{"compound": "Ti2Pt6B", "space_group": "Fm-3m", "method": "WC", "volume [Å³ per atom]": 15}